When an In atom (neighbours O at 2.08, 2.13, 2.13, 2.22 and 2.39 Å; nearest metal Zn at 3.13 Å; 2.81 Å from the defect) at an O vacancy with one H 3.2 Å away (charge 0; as H on metal; the missing O was bonded to 3 In and 1 Ga; the metals nearest to the vacant site are In at 1.9 Å, Zn at 2.1 Å, In at 2.3 Å, Ga at 3.0 Å and Ga at 3.5 Å) in low-density a-InGaZnO₄ (ρ = 5.53 g/cm³) is calculated with r2SCAN (remark: a learned potential made the glass; this form is never the stable one in HSE06), the net s spin on the atom (in its PAW sphere) is 0.010 electrons, the net p spin on the atom (in its PAW sphere) is 0.005 electrons and the net d spin on the atom (in its PAW sphere) is 0.001 electrons. We ran LAK on r2SCAN geometries on an O atom (neighbours Zn at 1.98 Å (which has 4 O), Zn at 2.03 Å (4 O), In at 2.11 Å (3 O), In at 2.34 Å (5 O); 3.35 Å from the defect) at an O vacancy with one H 2.7 Å away (charge 0; as H on metal; the missing O was bonded to 1 In and 2 Zn; the metals nearest to the vacant site are In at 1.7 Å, Zn at 2.2 Å, Zn at 2.5 Å, Zn at 2.6 Å and Zn at 3.1 Å) in amorphous In-Zn oxide (In:Zn = 1:5) (remark: a learned potential made the glass; this form is never the stable one in HSE06) and found that its net s spin on the atom (in its PAW sphere) is 0.003 electrons and its net p spin on the atom (in its PAW sphere) is 0.054 electrons. When a Zn atom (neighbours O at 1.93, 2.00 and 2.01 Å; H at 1.82 Å; nearest metal Ga at 2.92 Å; 1.56 Å from the defect) at an O vacancy holding one H (charge 0; as H on metal; the missing O was bonded to 2 Ga and 1 Zn; nearest metals Zn at 1.6 Å, Ga at 2.0 Å, Ga at 2.6 Å, Ga at 3.2 Å and Zn at 3.2 Å) in amorphous Ga-Zn oxide (Ga:Zn = 1:2) is calculated with LAK on r2SCAN geometries (remark: a learned potential made the glass; it may ionize in a larger cell; this form is never the stable one in HSE06), the net s spin on the atom (in its PAW sphere) is 0.004 electrons, the net p spin on the atom (in its PAW sphere) is 0.003 electrons and the net d spin on the atom (in its PAW sphere) is 0.001 electrons. When an In atom (neighbours O at 2.07, 2.11, 2.12, 2.16 and 2.18 Å; nearest metal Zn at 3.00 Å; 5.28 Å from the defect) at an O vacancy holding one H (charge 0; as H on metal; the missing O was bonded to 2 Ga and 1 Zn; nearest metals Ga at 1.7 Å, Zn at 1.9 Å, Ga at 2.3 Å, Zn at 3.0 Å and In at 3.4 Å) in amorphous In-Ga-Zn oxide (In:Ga:Zn = 2:1:2) is calculated with HSE06 on r2SCAN geometries (remark: a learned potential made the glass; it may ionize in a larger cell; this form is never the stable one in HSE06), the net s spin on the atom (in its PAW sphere) is 0.007 electrons, the net p spin on the atom (in its PAW sphere) is 0.003 electrons and the net d spin on the atom (in its PAW sphere) is 0.001 electrons.